DFT results

formula; symmetry; method; result
SmAgF₄; P6̄; r²SCAN; "D_calc 6.87 g/cm^3; energy above the convex hull of competing phases -2 meV/atom"
LiBeH₃; C2; r²SCAN; "D_calc 0.69 g/cm^3; energy above the convex hull of competing phases 12 meV/atom; crystal binding energy relative to isolated atoms 2.74 eV/atom"
Ca₁₃Al₁₄; C2/m; r2SCAN+rVV10; "D_calc 2.16 g/cm^3; energy above the convex hull of competing phases 3 meV/atom; crystal binding energy relative to isolated atoms 3.31 eV/atom; total density of states (TDOS) at EF 0.50 per eV per atom"
MnZnGe; P4/nmm; r²SCAN; "D_calc 6.77 g/cm^3; energy above the convex hull of competing phases 38 meV/atom; crystal binding energy relative to isolated atoms 2.93 eV/atom; total density of states (TDOS) at EF 0.40 per eV per atom"
LiIn₂AsS₂; I4̄m2; r2SCAN+rVV10; "D_calc 4.29 g/cm^3; energy above the convex hull of competing phases 28 meV/atom; crystal binding energy relative to isolated atoms 3.53 eV/atom"
NiThO₃; Pnma; r2SCAN+U; "D_calc 9.26 g/cm^3; energy above the convex hull of competing phases 102 meV/atom"
KSrCl₃; R3̄; r2SCAN+rVV10; "D_calc 2.35 g/cm^3; energy above the convex hull of competing phases 56 meV/atom; crystal binding energy relative to isolated atoms 3.99 eV/atom"
V2Mo2C3; C2/m; r²SCAN; "D_calc 7.40 g/cm^3; energy above the convex hull of competing phases 63 meV/atom; crystal binding energy relative to isolated atoms 6.56 eV/atom; total density of states (TDOS) at EF 0.50 per eV per atom"